DFT results

Calculations on Sc_{Y} in C-type Y2O3 (minimum-energy configuration at every charge state) with HSE06 (remark: the supercell may bias an open shell's anisotropy; it may have changed its form; not checked against measurements) yield a thermodynamic transition level +1/0 above the valence band edge for +2% biaxial strain on (001), in the most stable defect orientation of 0.382 eV.